Within r²SCAN0, Ba3TiO5 in I4/mcm is found to have a high-frequency dielectric constant ε∞ of 3.57, a wavenumber of the lowest optical phonon at the Γ point of -58 cm-1 and a wavenumber of the highest vibrational mode at the Brillouin zone center with TO–LO splitting of 827 cm-1.
ThNCl in P4/nmm was studied in DFT-r2SCAN, where its high-frequency dielectric constant ε∞ equals 5.45, its wavenumber of the lowest optical phonon at the Γ point equals 93 cm-1, its wavenumber of the highest vibrational mode at the Brillouin zone center with TO–LO splitting equals 633 cm-1 and its mean polar phonon frequency equals 121 cm-1.
Within B3LYP, the lithium tantalum oxide LiTaO3 in R-3c is found to have a high-frequency dielectric constant ε∞ of 4.59, a wavenumber of the lowest optical phonon at the Γ point of -151 cm-1 and a wavenumber of the highest vibrational mode at the Brillouin zone center with TO–LO splitting of 908 cm-1. In the lab, LiTaO3 (R3c) shows an electronic permittivity of 4.5 (single crystal, in the basal plane, 300 K, infrared reflectivity fit).
Within HSE06, on the structure from r²SCAN+U, Ba2CuTeO6 in I4/mmm is found to have a high-frequency dielectric constant ε∞ of 4.21.
V2Si2O7 in P-1 was studied in HSE06, on the structure from r²SCAN+U, where its high-frequency dielectric constant ε∞ equals 3.54.
monoclinic V2O3 was studied in HSE06, on the structure from r²SCAN+U, where its high-frequency dielectric constant ε∞ equals 5.70.
Within r²SCANh, Ba4Ta2O9 in P-6 is found to have a high-frequency dielectric constant ε∞ of 3.57, a wavenumber of the lowest optical phonon at the Γ point of 42 cm-1 and a wavenumber of the highest vibrational mode at the Brillouin zone center with TO–LO splitting of 825 cm-1.
Within HSEsol, YVO3 in Pnma is found to have a high-frequency dielectric constant ε∞ of 4.80, a wavenumber of the lowest optical phonon at the Γ point of 121 cm-1, a wavenumber of the highest vibrational mode at the Brillouin zone center with TO–LO splitting of 733 cm-1, a maximum principal-axis Born charge Z* for V of 4.02 e and a refractive index for light polarised along the slowest principal axis of 2.22.
double perovskite La2MgTiO6 was studied in DFT-r2SCAN, where its high-frequency dielectric constant ε∞ equals 4.81, its wavenumber of the lowest optical phonon at the Γ point equals 86 cm-1, its wavenumber of the highest vibrational mode at the Brillouin zone center with TO–LO splitting equals 712 cm-1 and its mean polar phonon frequency equals 185 cm-1.
ilmenite-type MgGeO3 in R-3 was studied in r²SCANh, where its high-frequency dielectric constant ε∞ equals 3.27, its wavenumber of the lowest optical phonon at the Γ point equals 209 cm-1 and its wavenumber of the highest vibrational mode at the Brillouin zone center with TO–LO splitting equals 774 cm-1.
Within DFT-r2SCAN, tialite (Al2TiO5) is found to have a high-frequency dielectric constant ε∞ of 3.85, a wavenumber of the lowest optical phonon at the Γ point of 167 cm-1 and a wavenumber of the highest vibrational mode at the Brillouin zone center with TO–LO splitting of 957 cm-1.
the lithium niobium oxide LiNbO2 in P63/mmc was studied in r²SCANh, where its high-frequency dielectric constant ε∞ equals 8.07, its wavenumber of the lowest optical phonon at the Γ point equals 72 cm-1 and its wavenumber of the highest vibrational mode at the Brillouin zone center with TO–LO splitting equals 748 cm-1.